Calculated properties

orthorhombic La2CuAg [Amm2, no. 38] | DFT-r2SCAN | cell volume per atom 27.0 Å³/atom
tetragonal CaZrMn4Si4 [P4/mmm, no. 123] | DFT-r2SCAN | orbital-resolved DOS at E_F for Ca 3d (eV⁻¹ per Ca atom) 0.16 | orbital-resolved DOS at E_F for Zr 4d (eV⁻¹ per Zr atom) 0.43 | orbital-resolved DOS at E_F for Mn 3d (eV⁻¹ per Mn atom) 0.56 | orbital-resolved DOS at E_F for Si 3p (eV⁻¹ per Si atom) 0.10